DFT results

Formula & Symmetry & System & Method & Remark & Electronic DOS in a window of about ±0.4 eV centered on the Fermi energy [states/eV per atom] \\
\hline
Sn₃Au₃CuIn₂ & P3m1 & - & vdW-DF-C09 & - & 0.353 \\
Ni₂MgP₂ & I4/mmm & cobalt dopant on a nickel site (Co_Ni), 1 of 10 replaced & LDA & - & 0.463 \\
OsZrAs & P31m & phosphorus dopant on an arsenic site (P_As) (next to 6 Os and 3 Zr), 1 of 9 replaced & HSE06 & doubtful: the cell's symmetry or starting geometry may have kept it from a lower structure & 0.392 \\
Ag₂Au₇ & P-31m & neutral silver monovacancy (V_Ag), cell size N_atoms = 27 & r2SCAN+SOC & doubtful & 0.337 \\